AlHF2* → AlHF* + F* on Al/Ir-terminated IrAl(110) was studied in r2SCAN+rVV10//rev-vdW-DF2 (remark: the same calculation in rev-vdW-DF2 missed its lab check; the saddle has no imaginary mode on a rigid slab), where its Ea,app (from the gas-phase reactant) equals -2.39 eV.
the reaction BH3* → BH2* + H* on Ru(0001) precovered with 11.8 F per nm² (1.02 nm² cell) was studied in optB88-vdW//rev-vdW-DF2 (remark: the same calculation in rev-vdW-DF2 missed its lab check on clean surfaces' barriers; the barrier may be too high, as the path starts above the reactants' lowest state; any barrier to entering the layer is left out), where its Ea,app (from the gas-phase reactant) equals -0.05 eV.
Within RPBE//rev-vdW-DF2, cleavage of iodine from surface-bound SiI4, with SiI3 and I both staying adsorbed, on tetragonal MoSi2(112) terminated by silicon (remark: the saddle is mainly another motion than the bond's breaking) is found to have an Ea,app (from the gas-phase reactant) of -0.11 eV.
Within rev-vdW-DF2, the reaction Cu(acac)2* → Cu(acac)* + acac* on Al-terminated θ-CuAl2(001) precovered with 1.1 acac per nm² (1.83 nm² cell, acac: acetylacetonate) (remark: this method missed its lab check on clean surfaces' barriers; the barrier may be far too high, as the path may not begin at the reactant's lowest pose; the surface itself rearranges) is found to have an Ea,app (from the gas-phase reactant) of -3.61 eV.
Within RPBE//rev-vdW-DF2, cyclo[CH(SiCl3)CHCHCHCH]* dissociation to (Cp)* and SiCl3* over Si-terminated C49 TiSi2(021) (indexed with a < c < b) (remark: a much lower path may exist; DFT didn't follow the whole path) is found to have an Ea,app (from the gas-phase reactant) of 1.81 eV.
the reaction HCOOH* → HCOO* + H* on Rh(111) precovered with 4.0 CH3C per nm² (1.01 nm² cell) was studied in rev-vdW-DF2 (remark: this method missed its lab check on clean surfaces' barriers; any barrier to entering the layer is left out), where its Ea,app (from the gas-phase reactant) equals -0.50 eV.
Within RPBE//rev-vdW-DF2, the reaction C6H6* → cyclo[CCHCHCHCHCH]* + H* on Ru/Si-terminated CsCl-type RuSi(110) (remark: the barrier may be too low, as DFT didn't follow the whole path) is found to have an Ea,app (from the gas-phase reactant) of 1.57 eV.
Si2H6* dissociation to 2 SiH3* on Mo(110) pre-covered with 7.1 F atoms/nm² (A = 1.12 nm²) was studied in rev-vdW-DF2 (remark: this method missed its lab check on clean surfaces' barriers; the layer rearranges into a higher form than its reference, and a lower one may exist; further bonds break past the saddle), where its Ea,app (from the gas-phase reactant) equals -2.22 eV.
HCN* → CN* + H* on Hf/N-terminated HfN(100) was studied in RPBE//rev-vdW-DF2, where its Ea,app (from the gas-phase reactant) equals -0.43 eV.
Within RPBE//rev-vdW-DF2, the Cl-transfer step from adsorbed AlHCl2 to the Ir(111) surface, AlHCl2* → AlHCl* + Cl* is found to have an Ea,app (from the gas-phase reactant) of -1.77 eV.
Al/Ni-terminated NiAl(110): Al(Me-amd)Cl2* -> AlCl2* + Me-amd* (Me-amd: N,N'-dimethylacetamidinate) was studied in RPBE//rev-vdW-DF2, where its Ea,app (from the gas-phase reactant) equals 0.66 eV.
Within RPBE//rev-vdW-DF2, SiH3Br(ads) → SiH3(ads) + Br(ads) on Si-terminated TaSi2(10-12) (remark: it probably has a faster way to split) is found to have an Ea,app (from the gas-phase reactant) of 0.72 eV.
Within RPBE//rev-vdW-DF2, the surface reaction IrH(PF3)4* → Ir(PF3)4* + H* on the Si-terminated IrSi(011) surface (axes b < a < c) (remark: the barrier may be too low, as DFT didn't follow the whole path) is found to have an Ea,app (from the gas-phase reactant) of 1.23 eV.
Si2Cl6* → 2 SiCl3* on Si-terminated NbSi2(10-12) was studied in RPBE//rev-vdW-DF2 (remark: the path may rise further; only an estimate, as no saddle converged), where its Ea,app (from the gas-phase reactant) equals 1.07 eV.
the reaction Al(C2H5)3* → Al(C2H5)2* + C2H5* on Al-terminated RuAl(100) precovered with 1.9 tmm per nm² (1.07 nm² cell, tmm: trimethylenemethane) was studied in RPBE//rev-vdW-DF2 (remark: the barrier may be too high, as the path starts above the reactants' lowest state), where its Ea,app (from the gas-phase reactant) equals 1.35 eV and its ΔETS relative to the clean surface (gas-phase reference for both) equals 0.95 eV.
Within RPBE//rev-vdW-DF2, SiH3N(C(CH3)(NCH3))(CH3)* → Me-amd* + SiH3* on the Si-terminated NiSi2(111) surface (Me-amd: N,N'-dimethylacetamidinate) (remark: it probably has a faster way to split) is found to have an Ea,app (from the gas-phase reactant) of 0.75 eV.